First-principles data

crystal & case & functional & remark & result \\
\hline
two-atom system of uncharged Se and Nb in free space & most stable electronic state found within the spin-unrestricted approach & scalar-relativistic LDA & unlike r2SCAN's & number of excess majority-spin electrons at a distance of 1.2 Å 1 \\
uncharged 180° domain wall in an NbOI2-type monolayer of NbOCl2 & started within a pair of chains, two walls per 2 cells & DFT-LDA & not checked against measurements; the wall may be at a saddle, and functionals differ widely & domain wall energy (negative if stripe domains are favored) 0.36 meV/Å; ratio of the peak polar displacement between domain walls to that of the monodomain layer 0.86 \\